1. NiCoAl2 in P4/mmm, no. 123: vdW-DF-C09 density of states within about 0.2 eV of the Fermi level 0.554 states/eV per atom, mean Fermi velocity 3.846 10⁵ m/s
2. hexagonal divanadium nitride: r2SCAN+rVV10 density of states within about 0.2 eV of the Fermi level 0.508 states/eV per atom
3. alpha-zirconium: DFT (PBE) density of states within about 0.2 eV of the Fermi level 1.015 states/eV per atom
4. PbSiGe6 in Amm2, +0.8% uniaxial strain along [010]: DFT (PBEsol) (remark: doubtful: the k-mesh, or the interpolation on it, may be too coarse) density of states within about 0.2 eV of the Fermi level 0.076 states/eV per atom
5. CrMnSe2 in P-3m1, no. 164: DFT (r2SCAN) (remark: not the ground state) density of states within about 0.2 eV of the Fermi level 0.572 states/eV per atom, spin polarisation near the Fermi level 29.24 %, largest spin moment on one atom 4.128 μB
6. ordered Zr0.5Hf0.5S2 in R-3m, no. 166, on the lattice of ZrTiS4: DFT (PBEsol) density of states within about 0.2 eV of the Fermi level 0.268 states/eV per atom
7. ScTaC2 in R-3m, no. 166: LAK density of states within about 0.2 eV of the Fermi level 0.112 states/eV per atom
8. Ga2InN2Sb in P3m1, no. 156: rev-vdW-DF2 density of states within about 0.2 eV of the Fermi level 0.197 states/eV per atom
9. Hf2TiSe6 in R-3, no. 148, -1.2% uniaxial strain along [11-20]: vdW-DF (remark: doubtful) density of states within about 0.2 eV of the Fermi level 0.104 states/eV per atom
10. BaSn2PAs in P4mm, at 3 GPa: DFT (PBEsol) (remark: doubtful) density of states within about 0.2 eV of the Fermi level 0.402 states/eV per atom
11. Sc4IrPtGa2 in R-3m, no. 166, -1.6% biaxial strain in the (0001) plane: DFT (PBEsol) density of states within about 0.2 eV of the Fermi level 0.498 states/eV per atom, energy relative to the unstrained cell 6.900 meV/atom, mean in-plane stress, positive in tension -3.809 GPa
12. FeSb2 in Pnnm: vdW-DF-C09 (remark: doubtful) density of states within about 0.2 eV of the Fermi level 0.569 states/eV per atom
13. CuAl3 in R-3m, no. 166: DFT (PBE) density of states within about 0.2 eV of the Fermi level 0.412 states/eV per atom
14. HfZrNbN3 in P3m1, no. 156: DFT (PBE) density of states within about 0.2 eV of the Fermi level 0.365 states/eV per atom
15. HfNb2CN2 in I4mm, no. 107: DFT (PBE) density of states within about 0.2 eV of the Fermi level 0.304 states/eV per atom, Drude plasma energy (mean over directions) 7.130 eV, Drude plasma energy (in the basal plane) 8.641 eV, resistivity times mean free path, ρλ (mean over directions) 8.274 10⁻¹⁶ Ω m², resistivity times mean free path, ρλ (in the basal plane) 5.663 10⁻¹⁶ Ω m²
16. ordered TiSi0.75Ge0.25 in P2/m, no. 10, +1.5% uniaxial strain along [100], other dimensions held: DFT (LDA) density of states within about 0.2 eV of the Fermi level 0.564 states/eV per atom
17. PbSiC2 in Pmm2, no. 25, at 1.5 GPa: rev-vdW-DF2 density of states within about 0.2 eV of the Fermi level 0.310 states/eV per atom, mean Fermi velocity 8.039 10⁵ m/s
18. Li2AgBi in F-43m, no. 216, +1% uniaxial strain along [001]: WC density of states within about 0.2 eV of the Fermi level 0.066 states/eV per atom
19. WMo3Ag2Pt2 in Pmm2, no. 25: DFT (PBE) density of states within about 0.2 eV of the Fermi level 0.558 states/eV per atom
20. carborundum (SiC) in P63/mmc, no. 194: DFT (r2SCAN) density of states within about 0.2 eV of the Fermi level 0.100 states/eV per atom
21. ZrSiO4 in P4/mmm: DFT (PBE) (remark: doubtful) density of states within about 0.2 eV of the Fermi level 0.026 states/eV per atom
22. Nb6AlAs in Pm-3, on the lattice of Nb6AlSb: optB88-vdW density of states within about 0.2 eV of the Fermi level 1.262 states/eV per atom
23. Cu3Pd5 in I4/mmm, no. 139, on the lattice of Cu3Ni5: DFT (r2SCAN) density of states within about 0.2 eV of the Fermi level 0.559 states/eV per atom
24. Sn4CGe3 in Amm2: revPBE density of states within about 0.2 eV of the Fermi level 0.169 states/eV per atom